First-principles data

formula	symmetry	case	method	surface energy [J/m2]
(100) orthorhombic WTa surface	Cmmm	film 11.1 angstroms in thickness	EAM (force field)	2.65
CaCdGeP2	P63mc	(11-20) surface, 7.9 Å film	MACE-MPA-0+D3(BJ) (machine-learned potential)	0.76
(010) orthorhombic Ta2ZrC3 surface	Pmmn	film 4.6 angstroms in thickness	MACE-MPA-0 (machine-learned potential)	2.01
(11-20) rhombohedral Ga5As2Sb3 surface	R3m	film 8.5 angstroms in thickness	PBE	0.43